formula	symmetry	case	method	calculated energy gap [eV]	experiment
Co2Si	Fm-3m	+2% biaxial strain in the (001) plane	DFT-LDA	0.00	unstrained Co2Si (Pnma): band gap = 0 eV (metallic, no gap)